DFT results

## monoclinic Na$_{2}$TiTaO$_{5}$F (Pc, No. 7)
DFT (r2SCAN) results
cell volume per atom: 11.4 Å3/atom

## NaLa4NiO8 (C2/m)
r2SCAN+U results
E$_{f}$: -3.06 eV atom⁻¹

## trigonal MgTiTe$_{2}$ (P-3m1, No. 164)
DFT (r2SCAN) results
remark: the magnetic order is undecided
net magnetic moment μ: 0.00 μ_B/atom

## CeIr2Si2 (I4/mmm)
DFT (PBE) results
shear modulus: 108.6 GPa
modulus of elasticity in tension: 268 GPa

## RbLi4NbO5 (P-1)
DFT (r2SCAN) results
energy relative to competing phases: -9 meV per atom

## KLaVO4 (P4/nmm), double counting: following, kelvin: 1200
PBEsol+DMFT at 1200 K, paramagnetic results
E$_{g}$ (DMFT, paramagnetic): 0.0 eV
largest long-lived local moment of the paramagnet along a single axis from dynamical mean-field theory: 1.0 μ_B
largest unscreened (instantaneous) local moment along one axis within DMFT: 1.57 μ_B

## tetragonal SrY$_{2}$Si$_{6}$ (I4$_{1}$/amd, No. 141)
DFT (r2SCAN) results
cell volume per atom: 20.4 Å3/atom

## tetragonal YNiAl$_{2}$Si (I4/mmm, No. 139)
DFT (PBE) results
density ρ: 4.58 g/cm^3
energy relative to competing phases: 83 meV per atom
cohesive energy: 4.67 eV atom⁻¹
density of states at the Fermi level: 0.58 per eV per atom

## rhombohedral Rb$_{3}$Cu$_{3}$As$_{2}$ (R-3m, No. 166)
DD-r2SCANH with spin-orbit coupling results
DD-r²SCANH E$_{g}$(min. direct) − E$_{g}$(fundamental): 0.00 eV

## orthorhombic MnO(OH) (P2$_{1}$2$_{1}$2$_{1}$, No. 19)
r2SCAN+U results
largest atom-resolved magnetic moment: 3.49 μ_B
volume magnetization μ$_{0M}$: 1.41 T
magnetic energy difference ΔE = E$_{other}$ − E$_{FM}$ (lowest-energy other order): 26 meV per magnetic atom

## beta-Ga2O3 (C2/m)
r2SCAN+rVV10 results
E$_{f}$: -2.15 eV atom⁻¹
lab value: formation enthalpy -1089.1 kJ/mol (β, monoclinic)

## monoclinic Cs$_{2}$ZrBiAs (C2/m, No. 12)
DFT (r2SCAN) results
cell volume per atom: 44.9 Å3/atom

## monoclinic ReSb$_{2}$O$_{5}$ (C2, No. 5)
DFT (PBEsol) results
calculated energy band gap: 0.16 eV

## tetragonal TlAgSnTe$_{4}$ (I-4, No. 82)
hybrid DFT (HSE06) results
calculated energy band gap: 0.62 eV

## orthorhombic BaMnF$_{4}$ (Cmc2$_{1}$, No. 36)
DFT (PBE) results
net magnetic moment μ: 0.00 μ_B/atom

## orthorhombic Rb$_{2}$PtS$_{2}$ (Immm, No. 71)
DFT (PBE) results
net magnetic moment μ: 0.00 μ_B/atom